With ωB97M-V/SMD//B3LYP-D4, we obtain for the second transition state for cleavage of the In–O bond in the In2O3 cluster model In(OH)2(H2O)-OIn(OH)2(H2O) by H2PO4⁻ in water (3 further explicit waters, etchant at 1 mol/L, a path on which the metal first binds the new group; at this point: In-O breaks) a Wiberg bond index of the In–O bond to the leaving group of 0.08, an intrinsic atomic orbital (IAO) charge on the In center of 1.57 e and an intrinsic atomic orbital (IAO) charge of the departing oxygen of -0.92 e.
Calculations on the first intermediate in the aqueous cleavage of the In-O bond of In(OH)2(H2O)-OSi(OH)3 (a cluster model of a silicate of In) by H2O2 (keeping its O-O bond) (3 further explicit waters, etchant at 1 mol/L, a path on which the metal first binds the new group; at this point: with the bond whole and a new group other than water on the metal) with ωB97M-V/SMD//B3LYP-D4 yield a Wiberg bond index of the In–O bond to the leaving group of 0.40, an intrinsic atomic orbital (IAO) charge on the In center of 1.56 e and an intrinsic atomic orbital (IAO) charge of the departing oxygen of -1.05 e.